Calculated properties

## thermal ALD of MoSi2 on Si-terminated hexagonal MoSi2(10-11) from Mo((CH3)3CN)2(N(CH3)2)2, then SiHCl3, then H2, doses: 10 Pa for 2 s then 100 Pa for 10 s then 100 Pa for 10 s, with 5 s purges
a mean-field microkinetic model on optB88-vdW//rev-vdW-DF2 (worse than guessing on published processes) results
remark: this model missed its lab check; growth from the precursor alone may be false; the model has no sink for the precursor's carbon, so any that stays limits growth; some by-products' volatility is assumed; saturation is unsure, as dense layers rebuild the surface; no growth of MoSi2, with solid Si3N4 favoured; that may be false, as this functional puts deposition too far uphill
net areal density of Mo atoms added per cycle at 100 °C: 0.00 atoms/nm²
net areal density of Si atoms added per cycle at 100 °C: 0.00 atoms/nm²
net areal density of Mo atoms added per cycle at 400 °C: 0.00 atoms/nm²
net areal density of Si atoms added per cycle at 400 °C: 0.00 atoms/nm²